r2SCAN+rVV10 gives CaMnTe2O8 (space group C2/m) a CBM effective mass of 1.36 m_0.
rev-vdW-DF2 predicts that HfLiCsBr4Cl2 (space group C2) (remark: doubtful) has a CBM effective mass of 2.48 m_0.